Simulation summary

Within r2SCAN+rVV10, C13H10BrNO2 (space group P-1) is found to have a nearest neighbours (H–O) of 1.01 Å, a nearest neighbours (H–N) of 1.02 Å, a nearest neighbours (C–H) of 1.08 Å, a nearest neighbours (C–O) of 1.25 Å, a nearest neighbours (C–N) of 1.37 Å and a nearest neighbours (C–C) of 1.38 Å.
Within r2SCAN+rVV10, C5H9N2O8Tb (space group C2221) is found to have a nearest neighbours (N–H) of 1.02 Å, a nearest neighbours (H–C) of 1.09 Å, a nearest neighbours (C–O) of 1.25 Å and a nearest neighbours (Tb–O) of 2.29 Å.
Within DFT (r2SCAN), CdPbAs2O7 (space group P-1) is found to have a nearest neighbours (As–O) of 1.66 Å, a nearest neighbours (Cd–O) of 2.24 Å and a nearest neighbours (Pb–O) of 2.54 Å.
Cs2Ca3S4O16 (space group P21/c) was studied in DFT (r2SCAN), where its nearest neighbours (S–O) equals 1.47 Å, its nearest neighbours (Ca–O) equals 2.28 Å and its nearest neighbours (Cs–O) equals 3.04 Å.
Within r2SCAN+rVV10, TlPbAcBr6 (space group P42nm) is found to have a nearest neighbours (Pb–Br) of 3.00 Å, a nearest neighbours (Ac–Br) of 3.03 Å and a nearest neighbours (Tl–Br) of 3.21 Å.
Within DFT (r2SCAN), Fe3CrAs4 (space group Pm) is found to have a nearest neighbours (Fe–As) of 2.37 Å and a nearest neighbours (Cr–As) of 2.44 Å.
Within DFT (r2SCAN), Ir2Y7Se2 (space group Imm2) is found to have a nearest neighbours (Y–Ir) of 2.82 Å and a nearest neighbours (Y–Se) of 2.98 Å.
Within r2SCAN+U, Mn2CeGe4O12 (space group P4/nbm) is found to have a nearest neighbours (Ge–O) of 1.74 Å, a nearest neighbours (Mn–O) of 2.13 Å and a nearest neighbours (Ce–O) of 2.35 Å.